Simulation summary

ordered GeS0.5Te0.5 [R3m], neutral Te-on-Ge antisite defect (6-fold site), 28-atom simulation cell | rev-vdW-DF2 | mean radial shift ⟨Δr⟩ of the defect's first neighbours (negative if inward) 0.181 angstrom | largest host-atom relaxation distance 0.310 angstrom
Ti2Cl3Br3 [R3], sheet, 2 layers | PBE+D3(BJ) | mean nearest-neighbor separation 2.476 angstrom | distance between the outermost atomic planes 8.964 angstrom | mean spacing of neighbouring layers 6.049 angstrom
ordered Hf0.5Zr0.5O2(010) surface [Pc], 15.9 Å thick film | PBE0@PBE | theoretical lowest direct band-gap energy E_dir 6.411 eV
Zn5MgO6 [R3], neutral Zn-site vacancy (site 1 of 3), 24-atom cell, μ_i = μ_i(pure element) | PBEsol | defect formation enthalpy ΔH_f 5.74 eV
zinc monosulfide [R3m], neutral S-site vacancy (site 3 of 4), 32-atom simulation cell, Zn-rich chemical potentials | vdW-DF2 (remark: doubtful: it includes the strain energy of another functional's geometry) | defect formation enthalpy ΔH_f 1.03 eV
Al4NiIr2Ru [Pmmm] | r²SCAN | mean atomic volume 13.0 Å3/atom
NiHfSi2(100) surface [Pmn21], 3.8 Å thick film | PBEsol | density of electronic states g(E) within roughly 0.2 eV on either side of the Fermi level 0.416 states/eV per atom
Cu2ZnSnS4 [I-42m], As substituting for S, 1 in 16 | PET-OMat-S (machine-learned potential) | substitutional energy 1.24 eV
SnCdCa [P31m], neutral Sn-site vacancy (next to 6 Ca and 3 Cd), 27-atom cell, μ_i = μ_i(pure element) | PET-MAD-S 1.6 (machine-learned potential) | defect formation enthalpy ΔH_f 1.93 eV
tungsten mononitride(10-10) surface [P63mc], 5.1 Å thick film | PBE (remark: doubtful) | density of electronic states g(E) within roughly 0.4 eV on either side of the Fermi level 0.798 states/eV per atom
In3Ni2 [P-3m1] | PBEsol | density of electronic states g(E) within roughly 0.2 eV on either side of the Fermi level 0.330 states/eV per atom
ordered Hg0.4Mg0.2Zn0.4S0.4Te0.6 [Pm] | PBEsol | mean atomic volume 27.8 Å3/atom
CsCl, (001) film, about 14 Å thick, with Ag for the outermost Cs | optB88-vdW | CBM depth below vacuum 5.14 eV
Hf3GeO8 [P-43m] | PBE | a 5.077 angstrom
WTaSSe3 [P3m1], neutral Se-site vacancy (site 2 of 3), 24-atom cell, μ_i = μ_i(pure element) | r²SCAN+D3(BJ) | defect formation enthalpy ΔH_f 3.68 eV
Al [Fm-3m] | r²SCAN | density of electronic states g(E) within roughly 0.4 eV on either side of the Fermi level 0.353 states/eV per atom